Ti(CH3CH(CH2)CH3)I3 adsorbed on Al-terminated Al3Ti(110) by rev-vdW-DF2 -> minimum adsorbate–surface Ti–Al distance 2.78 Å, shortest adsorbate-surface Ti-Ti bond length 2.79 Å, minimum adsorbate–surface C–Al distance 2.13 Å, minimum adsorbate–surface I–Al distance 2.71 Å, Ti–C bond distance in the adsorbate 2.46 Å, r_max(C–C), adsorbate-internal bonds 1.56 Å